- TiNb3S6 [P6_322]: DFT (r2SCAN) nearest neighbours (Nb–S) 2.48 Å, nearest neighbours (Ti–S) 2.48 Å
- zinc sulfide(10-10) slab [P3m1], outermost layer Zn2S2, subsurface Zn3S3, from the bulk band edges: hybrid DFT (HSE06) electron affinity 3.57 eV [experimental value: ZnS (phase not stated): electron affinity = 3.8 eV]
- Ba(BF4)(PF6) [P-62m], (11-20) surface plane, outermost layer 4 F, subsurface 2 F, FP2 and 2 F, from the bulk band edges: DFT (r2SCAN) ionization potential 10.80 eV
- CuInTeS(11-1) slab [Cc], outermost layer Cu, subsurface Te, from the bulk band edges: r2SCAN+rVV10 electron affinity 4.58 eV
- beta-magnesium molybdate, Cl_{O}, 8j site at (0.14, 0.36, 0.61): r2SCAN with HSE06 band edges unpaired electrons (charge +1) 0.00, unpaired electrons (charge 0) 1, unpaired electrons (charge -1) 0.00
- 2H-tungsten diselenide, v_{W}: hybrid DFT (HSE06) emission width at 300 K (electron capture at charge 0) 0.16 eV
- ZnTi(BO3)2 [P2_1/c], Si_{B}, optimal growth conditions for forming the defect: r2SCAN with HSE06 band edges (remark: further charges may be stable) formation energy with Fermi level in mid gap -0.15 eV
- barium molybdate(110) slab [I4_1/amd], outermost layer 2 O, subsurface BaMo, from the bulk band edges: DFT (r2SCAN) electron affinity 3.36 eV
- rhombohedral boron carbide, B_C + C_B antisite pair, charge: 0: DFT (r2SCAN) energy to exchange two nearby atoms -0.79 eV
- K(NH3)2NH2(100) slab [C222_1], outermost layer 2 H, subsurface 2 H, N, 2 H, 2 N, 2 H and 2 K, from the bulk band edges: hybrid DFT (HSE06) electron affinity 1.08 eV
- FeRuO4(001) slab [P2_1/c], outermost layer O, subsurface O and FeRu, from the bulk band edges: DFT (r2SCAN) ionization potential 6.09 eV
- In2AlSb3 [I-4m2], Sb on Al's site: r2SCAN+rVV10 with HSE06 band edges zero phonon line (hole capture at charge 0) 0.55 eV, relaxation energy (hole capture at charge 0) 0.10 eV, mean phonon energy (hole capture at charge 0) 23 meV, classical barrier to nonradiative capture (hole capture at charge 0) 0.51 eV, emission peak if radiative (hole capture at charge 0) 0.45 eV, emission width at 300 K (hole capture at charge 0) 0.17 eV